rocksalt ZrN, diffusion of the As_N-V_N complex, path: the lowest for long-range travel
functional: DFT-PBEsol
remark: not checked against measurements
migration barrier: 3.57 eV